{"compound": "PtZn3Al", "space_group": "P213, #198", "method": "r²SCAN+rVV10", "upper edge of the occupied d band [eV]": -2.88}
{"compound": "LiMgPtSn", "space_group": "F-43m, #216", "method": "r2SCAN", "upper edge of the occupied d band [eV]": -2.08}
{"compound": "BaPdSn2", "space_group": "Cmcm, #63", "method": "r2SCAN", "upper edge of the occupied d band [eV]": -1.98}
{"compound": "LiPt3Al5Sn", "space_group": "P3m1, #156", "method": "r2SCAN", "upper edge of the occupied d band [eV]": -2.72}
{"compound": "PdSn3", "space_group": "Cmce", "method": "r2SCAN", "upper edge of the occupied d band [eV]": -2.28}
{"compound": "pyrite-type palladium diarsenide", "method": "r2SCAN", "upper edge of the occupied d band [eV]": -2.68}